{"compound": "(0001) face of bare cobalt", "system": "ordered monolayer of the alcohol C8H18O (R-OH → RO* + ½ H2, R = octyl), 3.81 molecules/nm², 1 per cell", "method": "optB88-vdW on rev-vdW-DF2 geometries", "remark": "not checked against measurements; uncertain by about 0.2 μB", "change in the ferromagnetic slab's spin moment on coating [μB per molecule]": 0.1}
{"compound": "HCHO adsorbed on Ni(111)", "method": "r²SCAN+rVV10//rev-vdW-DF2", "remark": "the same calculation in rev-vdW-DF2 missed its lab check", "adsorption energy (negative if bound) [eV]": -1.30, "formation energy (against CH4(g), H2O(g) and H2(g)) [eV]": 1.31}